DFT results

r²SCAN+rVV10 gives neutral Ti on the Co site in Co2CrTi (space group P4/mmm) (vs. pure elements, 32 atoms/cell) (remark: doubtful: it includes the strain energy of another functional's geometry) a ΔEf of 1.45 eV. r²SCAN-L gives neutral Y on the Hf site in HfY2MgO6 (space group R3) (vs. pure elements, 40 atoms/cell) (remark: doubtful: it includes the strain energy of another functional's geometry) a ΔEf of 3.58 eV. optB88-vdW gives a neutral Mo vacancy defect (site 2 of 2) in Mo3W5 (space group P4/mmm) (32-atom simulation cell, Mo-rich chemical potentials) (remark: doubtful: it includes the strain energy of another functional's geometry) a ΔEf of 3.21 eV. DFT (r2SCAN) predicts that a neutral Ta vacancy defect in FeTa (space group Pm-3m) (32-atom simulation cell, Ta-rich chemical potentials) has a ΔEf of 3.81 eV. hybrid DFT (HSE06) gives a neutral Ti vacancy defect (site 2 of 2) in AlGaCu2Co2Ti2 (space group P-4m2) (vs. pure elements, 32 atoms/cell) (remark: doubtful: it includes the strain energy of another functional's geometry) a ΔEf of 1.17 eV. DFT (r2SCAN) predicts that a neutral Ga vacancy in ZrNi4Ga (space group F-43m) (24-atom cell, from the pure elements) has a ΔEf of 1.84 eV. DFT (LDA) predicts that a neutral Se vacancy defect (next to 3 Sb) in a sheet of InSbSSe2 (vs. pure elements, 35 atoms/cell) (remark: doubtful: it includes the strain energy of another functional's geometry) has a ΔEf of 1.83 eV. vdW-DF-C09 predicts that a neutral Fe vacancy in LiFePO4 (space group Cmcm) (28-atom cell, from the pure elements) (remark: doubtful: it includes the strain energy of another functional's geometry) has a ΔEf of 0.89 eV. hybrid DFT (HSE06) predicts that a neutral Sb vacancy in Zr6BiSb (space group Pm-3) (32-atom cell, from the pure elements) (remark: doubtful: it includes the strain energy of another functional's geometry) has a ΔEf of 4.71 eV. rev-vdW-DF2 gives a neutral Ti vacancy in Hf2Ti2C3N (space group R-3m) (32-atom cell, from the pure elements) (remark: doubtful: it includes the strain energy of another functional's geometry) a ΔEf of 7.05 eV. DFT (r2SCAN) gives neutral Mg on the Cr site (11-fold site) in Cr6MgP4 (space group P-6m2) (vs. pure elements, 33 atoms/cell) (remark: doubtful: it relaxed to a cell whose proportions differ from the given one's by over 8%) a ΔEf of 0.33 eV. MACE-MPA-0 (machine-learned potential) predicts that a neutral Co vacancy defect in NiCoMo2 (space group I4/mmm) (vs. pure elements, 32 atoms/cell) has a ΔEf of 2.04 eV. DFT (PBEsol) gives neutral Ge on the Hf site (site 2 of 2) in Hf3GeO8 (space group P2/m) (vs. pure elements, 24 atoms/cell) a ΔEf of 5.98 eV. rVV10 gives a neutral S vacancy (next to 3 Ga) in In3Ga5Se6S2 (space group Pm) (32-atom cell, from the pure elements) (remark: doubtful: the cell, or its vacuum, may be too small for this result) a ΔEf of 2.72 eV. MACE-MPA-0 (machine-learned potential) predicts that a neutral La vacancy in LaTiO3 (space group P-1) (30-atom cell, from the pure elements) has a ΔEf of 3.13 eV. AM05 predicts that a neutral N vacancy (site 6 of 6) in GaAl5N6 (space group P3m1) (48-atom cell, from the pure elements) (remark: doubtful: it includes the strain energy of another functional's geometry) has a ΔEf of 5.91 eV. vdW-DF-cx gives neutral Bi on the Ga site in SnGaBiTe (space group R3m) (vs. pure elements, 28 atoms/cell) (remark: doubtful: it includes the strain energy of another functional's geometry) a ΔEf of 0.92 eV. DFT (PBEsol) predicts that neutral interstitial Cl in PbCl2-type europous chloride (24-atom simulation cell, Eu-rich chemical potentials) (remark: doubtful: the cells may differ in a second way, such as a distortion that only some of them made, so their differences needn't come from the stated change) has a ΔEf of 2.64 eV. DFT (PBEsol) gives a neutral Al vacancy defect (next to 2 Al, 2 Cu, 4 Pt and 2 Ti) in Al2CuPt2Ti (space group P2/m) (vs. pure elements, 36 atoms/cell) a ΔEf of 2.19 eV. DFT (PBEsol) gives a neutral Cd vacancy defect (next to 1 Se and 3 Te) in Hg2Cd4Se3Te3 (space group Pm) (vs. pure elements, 24 atoms/cell) a ΔEf of 2.17 eV. hybrid DFT (HSE06) predicts that a neutral interstitial H atom in Sn3HfO8 (space group P2) (vs. pure elements, 24 atoms/cell) (remark: doubtful: it includes the strain energy of another functional's geometry) has a ΔEf of 1.75 eV. MS-PBEl gives a neutral S vacancy (next to 1 Pt and 2 Ti) in TiPtS2Se2 (space group Pm) (24-atom cell, from the pure elements) (remark: doubtful: it includes the strain energy of another functional's geometry) a ΔEf of 1.22 eV. hybrid DFT (HSE06) gives a neutral P vacancy defect (site 1 of 3) in GaIn5P6 (space group C2) (vs. pure elements, 36 atoms/cell) (remark: doubtful: it includes the strain energy of another functional's geometry) a ΔEf of 3.04 eV. BLYP+D3 gives a neutral S vacancy (2-fold site) in Bi2S3 (space group P-1) (30-atom cell, Bi-rich) (remark: doubtful: it includes the strain energy of another functional's geometry) a ΔEf of 0.85 eV.